With harmonic transition-state theory on RPBE//rev-vdW-DF2, we obtain for the surface step AlH2(N(CH3)2)* → AlH(N(CH3)2)* + H* on the Al-terminated Ni2Al3(10-11) surface a lg(k_fwd/s⁻¹) at 200 °C of 7.9, a lg(k_fwd/s⁻¹) at 300 °C of 8.9, a lg(k_fwd/s⁻¹) at 400 °C of 9.5, a 300 °C reverse rate constant per site at unit coverages, log10(k/s⁻¹) of 9.0 and a common logarithm of the reaction probability per molecule striking the surface from the gas at 300 °C of 0.0. Calculations on a one-layer CuInP2Se6 sheet adopting the CuInP2S6 structure (at -1% biaxial strain, in a form with the mobile ion in the middle plane, moved towards the phosphorus, on the polar form's lattice) with DFT (r2SCAN) (remark: not checked against measurements) yield a relative energy (polar phase taken as zero) of 134.94 meV per 10-atom cell. With r²SCAN with HSE06 band edges, we obtain for Rh on Hf's site in HfZrO4 (space group P-1) (an ordered alloy, in the growth that favours it most, with chemical potentials relative to the elements of -0.32 eV for Rh and -8.85 eV for Hf) (remark: an unsure finite-size correction; not checked against measurements) a formation energy (charge -5, Fermi level at VBM) of 21.84 eV. With HSE06-D3(BJ)//r²SCAN+rVV10 with a CCSD(T) cluster correction, we obtain for the reaction O-Sn(iPr)(NMe2)2* + NH3 → O-Sn(iPr)(NH2)(NMe2)* + HNMe2 (co-reactant's ligand exchange; following O-H* + Sn(iPr)(NMe2)3 → O-Sn(iPr)(NMe2)2* + HNMe2; the grafted Sn is bonded to one O of the surface) on α-cristobalite SiO2(101) surface with 4.9 single silanol groups/nm² (1.63 nm² cell) (remark: r2SCAN+rVV10 missed its lab check on barriers; a higher saddle may lie on the way; a lower path may exist; the saddle covers only part of the step) a reaction barrier with respect to the adsorbed initial state of 0.71 eV, a transition-state energy relative to the separated reactants of 0.04 eV, an Ea,rev (from adsorbed products) of 0.33 eV and an overall energy barrier including desorption (largest rise from any state to a subsequent one) of 0.88 eV. Calculations on the reaction SiH2Cl2* → SiHCl2* + H* on Si-terminated C54-TiSi2(111) precovered with 3.7 N(CH3)2 per nm² (1.36 nm² cell) with harmonic transition-state theory on RPBE//rev-vdW-DF2 (remark: the layer rearranges into a higher form than its reference, and a lower one may exist; any barrier to entering the layer is left out) yield a log₁₀ of the reaction probability per gas-surface collision at 300 °C, without blocking by the layer of -18.1. With ωB97M-V/SMD//B3LYP-D4, we obtain for the aqueous cleavage of the Si-O bond of Si(OH)3-OAs(OH)2 (a cluster model of arsenic-doped oxide) by water (helped by NH3) (3 further explicit waters, etchant at 1 mol/L, an alternative to the lowest path found, associative path) (remark: this method missed its lab check) an overall free-energy barrier ΔG‡ (25 °C, largest climb from the reactants or any earlier minimum) of 69.1 kJ mol⁻¹. With r²SCAN+rVV10, we obtain for interstitial Si in stibnite Sb2S3 (space group Pnma) a Q_Bader(Si), q = +4 of 2.71 e, a Q_Bader(Si), q = +2 of 2.00 e and a Q_Bader(Si), q = 0 of 1.94 e. With DFT (PBEsol), we obtain for the band of the antisymmetric Si-Cl stretch of Cl bonded to Ru and Si (one mode per cell) at the reacting site after the step SiCl4 → SiCl3* + Cl* on clean Ru(0001) (1.0 nm² cell) (remark: such values missed their lab check in r2SCAN+rVV10; the product may have lower forms) a harmonic frequency of 369 cm⁻¹. Calculations on a W atom (bonded to 1 C at 1.92 Å, 2 O at 2.00 to 2.15 Å and 5 W at 2.71 to 3.40 Å; bonded to the added C; 0.3 Å outside the electrode's outer plane that the polarization points towards) at C on O's site (in the electrode's outer plane that the polarization points towards) in a stack of orthorhombic Hf0.5Zr0.5O2 MIM structure (W(001) electrodes, O excess of 6.0 atoms/nm²) with LAK ΔSCF on r²SCAN geometries (remark: atoms' shifts narrowly missed their lab check; one small model of the interface; the stack has a lower, rebuilt form; atoms move off their sites) yield a W 4f BE shift vs. the same atom without the defect of 0.05 eV. Calculations on the V_C–O complex in NbC (niobium monocarbide) (space group Fm-3m) (O next to 6 Nb) with RPBE on rescaled r²SCAN geometries (remark: not checked against measurements) yield an interstitial O–vacancy binding energy without zero-point correction (positive = attractive) of 4.17 eV and an Eb(O–vacancy) for interstitial O (positive = bound, incl. r²SCAN ZPE) of 4.17 eV. Calculations on a Ti atom (bonded to 5 N at 2.05 to 2.13 Å and 1 O at 2.14 Å; bonded to the added O; 2.1 Å into the electrode from the electrode's outer plane) at interstitial O (2.3 Å into the electrode from the electrode's outer plane) in a stack of monoclinic HfO2(010) sandwiched between TiN(001) electrodes with DFT (r2SCAN) (remark: one small model of the interface; the stack has a lower, rebuilt form; includes a wider rearrangement of the stack; atoms move off their sites) yield a ground-state atoms-in-molecules (AIM) charge on Ti of 1.83 e. Calculations on Ni interstitial in a-TiSi2O6 (charge +2, Fermi level at mid-gap, mean over cells' lowest sites) with DD-PBE0 on r²SCAN geometries (remark: not checked against measurements; a learned potential made the glass; the glass settled further in some cells) yield a solution energy (atomic Ni reference) of -4.32 eV. With HSE06 on r²SCAN geometries, we obtain for a Zn atom (bonded to 4 O; 3.44 Å from the defect) at interstitial H (charge -1; as H on metal; nearest metals Zn at 1.7 Å, Zn at 1.8 Å, Zn at 2.8 Å, Zn at 3.3 Å and Zn at 3.4 Å) in amorphous Ga-Zn oxide (Ga:Zn = 1:5) (remark: such values missed their lab check; a learned potential made the glass; usually not the lowest form at this charge) a C_Q(⁶⁷Zn) of 29.9 MHz. With G0W0@ωB97X-D3(BJ)//ωB97X-D3(BJ), we obtain for gaseous Rh(Me-amd)(CO)2 (name: dicarbonyl(N,N'-dimethylacetamidinato)rhodium) (remark: not checked against measurements) an electron binding energy of occupied level 19, numbered downward from the highest with degenerate levels taken together of 17.5 eV, an electron binding energy of occupied level 20, numbered downward from the highest with degenerate levels taken together of 18.8 eV, an electron binding energy of occupied level 21, numbered downward from the highest with degenerate levels taken together of 21.3 eV, an electron binding energy of occupied level 22, numbered downward from the highest with degenerate levels taken together of 23.1 eV, an electron binding energy of occupied level 23, numbered downward from the highest with degenerate levels taken together of 23.9 eV and an electron binding energy of occupied level 24, numbered downward from the highest with degenerate levels taken together of 26.6 eV. Calculations on Si on As's site with added H near the interface of Al2O3 on As-terminated In0.5Ga0.5As(001) (3.8 Å into the In0.5Ga0.5As from interface 1, the upper As-terminated (001) face of In0.5Ga0.5As against Al2O3) with TASK (remark: one site in one model; shallow levels aren't counted) yield a charge state with the lowest formation energy at every Fermi level in the In0.5Ga0.5As gap of 0.00 e. With PBEsol on HSE06 geometries, we obtain for a complex of B substituting for C and Al substituting for Si (B_C–Al_Si) in 3C-silicon carbide (space group F-43m) (3C polytype, charge -1, spin 1/2, about C3v symmetry, nucleus: C with 3 Si at 1.85 to 1.86 Å and 1 Al at 1.96 Å, 3.29 Å from the atom with the most spin, mean of 3 alike) a ¹³C isotropic hyperfine parameter a_iso of 8.91 MHz, a b(¹³C) (where A∥ = a + 2b) of 4.16 MHz and a local spin population from Voronoi analysis of 0.039 electrons. Calculations on an O atom (bonded to 4 In; 2.81 Å from the defect) at an O vacancy holding one H (charge +1; as H on metal; the missing O was bonded to 3 In and 1 Zn; nearest metals In at 1.9 Å, In at 2.3 Å, In at 2.3 Å, Zn at 2.7 Å and In at 3.3 Å) in non-crystalline In-Zn oxide of metal composition In:Zn = 2:1 with DFT (r2SCAN) (remark: such values missed their lab check; a learned potential made the glass; the sign means little, as η is near 1) yield a NQCC C_Q for ¹⁷O of 0.84 MHz and an asymmetry parameter of the nuclear quadrupole interaction of 0.93. With LC-ωPBE, we obtain for a Si dangling bond (backed by two Si and one O) near the interface of HfO2/SiO2 on Si(001) (model 2) (0.5 Å into the Si from interface 1, the upper (001) face of Si against SiO2, total charge 0, reaction: Si• + HF → Si-F + H) (remark: one path at one site in one model; an end point may not be fully relaxed; not checked against measurements) a reaction energy from isolated reactants to isolated products of -0.44 eV. With r²SCAN+rVV10, we obtain for a cluster of 5 Re atoms on a MoTe2 monolayer (lowest form found, unreacted with the surface) (remark: this method missed its lab check; rests on an intact structure that is metastable against reacting with the surface; the program warned about an electronic state) an energy per atom relative to the bulk metal of 3.62 eV, an average binding energy per atom of the supported cluster, free-atom reference (positive = bound) of 4.34 eV and a binding energy relative to separate adsorbed clusters of 3 and 2 atoms (positive if bound) of 5.43 eV. With HSE06 ΔSCF on r²SCAN+rVV10 geometries, we obtain for a surface Hf atom (bonded to 5 O and N, and to As of the adsorbate; 1.3 Å below the adsorbate-free surface's top heavy atom) beside intact adsorbed AsH3 on aminated monoclinic HfO2(001), with 3.8 bridging NH2 and 3.8 bridging OH per nm² (coverage 0.95 per nm²) (remark: its lab check passed, but had no case like this; the surface is metastable, as it has a lower form; its calibration, in a metal, may not carry over; less sure for a transition metal in a compound) a Hf 4f7/2 core-level binding energy (CLBE, from the surface's pre-adsorption vacuum level, aligned to one measured peak) of 20.54 eV. With DFT-LDA, we obtain for a one-layer AgBiP2Se6 sheet adopting the CuInP2S6 structure (in a form with no polar shift, on the polar form's lattice) (remark: not checked against measurements) a relative energy (polar phase taken as zero) of 70.06 meV per 10-atom cell. Calculations on perovskite (BaZrO3)_8 containing 1 Zr-site Sc and 1 O-site F (lowest arrangement found, stress-free, space group Pm) with r²SCAN+rVV10 (remark: not checked against measurements; its symmetry isn't settled) yield an effective coordination number (ECoN) of Zr of 6, a max. Zr displacement from ideal site of 0.12 Å, a mean Sc–X distance (X = bonded atom) of 2.093 Å, a minimum Sc bond distance d_min of 2.030 Å, an effective coordination number (ECoN) of Sc of 5.9 and a max. Sc displacement from ideal site of 0.08 Å. With RPBE//r²SCAN+rVV10, we obtain for a neutral N atom on Si's site in clean strained Si(001)-(2×1), ε∥ = +3.0% (2.51 nm² cell) (remark: r2SCAN+rVV10 missed its lab check; a bare dimer is flat rather than buckled in some state; includes a rearrangement of the surface; on this stretched face a flat dimer may be lower; the dopant has lost some of that site's bonds) an E_seg(9→2), negative = favourable of -1.33 eV. Calculations on Zn on Ag's site at the 1/2⟨110⟩ edge dislocation in Ag (space group Fm-3m) (Burgers vector 1/2⟨110⟩, line along ⟨112⟩, glide plane (111), one defect per 9.9 Å of line) with RPBE on PBEsol geometries (remark: the same calculation in r2SCAN missed its lab check) yield a defect–dislocation binding energy, positive for attraction of 0.12 eV. Calculations on Ga substituting for Si at an undissociated screw dislocation in Si (silicon) (space group Fd-3m) (Burgers vector 1/2⟨110⟩, line along ⟨110⟩, core structure: glide set, reconstructed with a double period, one defect per 15.4 Å of line) with DFT (r2SCAN) (remark: this method missed its lab check) yield a defect–dislocation binding energy for q = -1, positive for attraction of 0.24 eV. With r²SCAN on HSE06 geometries, we obtain for Fe substituting for Al (Fe_Al) in AlN (aluminum nitride) (charge +1, spin 2, about C3v symmetry, nucleus: Al with 4 N at 1.89 Å, 5.01 Å from the atom with the most spin) a ²⁷Al nuclear quadrupole coupling constant (NQCC) of 0.46 MHz and a local spin population from Voronoi analysis of 0.001 electrons. Calculations on a SiH2Cl2 adsorbate on Si-terminated NbSi2(10-12) bearing 16.3 F atoms nm⁻² (1.53 nm² cell) with RPBE//rev-vdW-DF2 (remark: the same calculation in rev-vdW-DF2 missed its lab check on clean surfaces; the surface itself rearranges; the layer rearranges into a lower form than its reference; it may split as it lands; an adsorbed state may be short-lived; may include a further rebuilding of the surface; it binds differently on the clean surface) yield an adsorption energy difference from the bare surface (positive if weaker) of 0.29 eV. With transition-state theory with Eckart tunneling on ωB97M-V//ωB97X-D3(BJ), we obtain for the oxidative addition reaction RuCl2(CO)2 + H2O → RuH(OH)Cl2(CO)2 in the gas phase (remark: this method missed its lab check on rates; may be far slower at low pressure; the pair may be trapped as a complex) a log10 P_rxn (per collision, T = 100 °C, high-pressure limit) of -22.1, a log10 P_rxn (per collision, T = 200 °C, high-pressure limit) of -18.3, a log10 P_rxn (per collision, T = 300 °C, high-pressure limit) of -15.9 and a log10 P_rxn (per collision, T = 400 °C, high-pressure limit) of -14.1. Calculations on B trapped at a vacancy of N in ZrN (space group Fm-3m) (B next to 6 Zr, including the vacancy's formation, B taken from α-rhombohedral B, removed N referred to the pure element) with RPBE on rescaled r²SCAN geometries (remark: not checked against measurements) yield a solution energy E_sol excluding zero-point energy of 1.67 eV. With PBEsol on r²SCAN+rVV10 geometries, we obtain for a polar orthorhombic Hf0.5Zr0.5O2(111) thin film (space group Pca2_1) with platinum (111) top and bottom electrodes shorted together (6 cation planes thick, ordered alloy, fcc Pt strained to fit the film, abrupt single-domain model, polarization counted from cubic fluorite, polarized from bottom to top, with one O vacancy just under cation plane 3 from the bottom (by its place in the cubic fluorite), on a site that is fourfold in the bulk, one per 45 Å², neutral cell) (remark: not checked against measurements; an electrode reconstructed; includes a local reversal of the film's polarization; includes a change in the film far from the defect; includes a slide or shear of the stack; includes the electrode's rearranging) an energy of vacancy formation (uncorrected, O2 reservoir at 0 K) of 3.62 eV. With ωB97M-V//ωB97X-D3(BJ), we obtain for the reaction of Sn(OH)3Cl with H2O to form Sn(OH)4 and HCl in the gas phase a H(products) − H(reactants) at 298 K of 56.0 kJ mol⁻¹, a Gibbs free energy change for the reaction at 100 °C and 1 bar of 62.4 kJ mol⁻¹, a Gibbs free energy change for the reaction at 200 °C and 1 bar of 63.8 kJ mol⁻¹, a Gibbs free energy change for the reaction at 300 °C and 1 bar of 65.0 kJ mol⁻¹ and a Gibbs free energy change for the reaction at 400 °C and 1 bar of 66.1 kJ mol⁻¹. With DD-RSH-CAM, we obtain for Co substituting for Sc (Co_Sc) in cubic scandia (on the 8a site with 6 O neighbours at a mean 2.12 Å) (remark: a further charge may be stable; this method missed its lab check) a lower end of the stable charge-state range of -1 e.